Calculated properties

| compound | case | method | remark | result |
|---|---|---|---|---|
| H3O⁺-assisted hydrolysis of Si(CH3)F2–OSiH3 (a cluster mimicking low-k organosilica) at the Si–O bond in water | 1 M etchant, 3 more waters treated explicitly, associative channel | ωB97M-V/SMD//B3LYP-D4 | this method missed its lab check; probably too high, as the hydronium must stay beside the bond | electronic energy of the reactant complex relative to the isolated reactants -21.6 kJ/mol; electronic energy ΔE of the first TS (formation of the silicon-oxygen bond) with the isolated reactants as zero 4.3 kJ/mol; electronic energy of the first intermediate (adduct) relative to the separated reactants 0.0 kJ/mol; electronic energy of the hydrogen-transfer transition state (TS2) referenced to the infinitely separated reactants 31.7 kJ/mol; electronic energy of the second intermediate (adduct) relative to the isolated reactants 20.7 kJ/mol; third-transition-state electronic energy ΔE measured from the isolated reactants (Si–O bond scission accompanied by H transfer) 22.8 kJ/mol |
| initially bare Si-Co-Si-trilayer-terminated CoSi2(111) after adsorption of 8.2 S per nm² | removal of one surface atom as Co(g), 1.10 nm² supercell | RPBE//r2SCAN+rVV10 | not checked against measurements; a rebuilt layer, which a real surface needn't reach; an upper bound | removal energy of the most easily removed site found, with surface species providing any ligands 5.54 eV |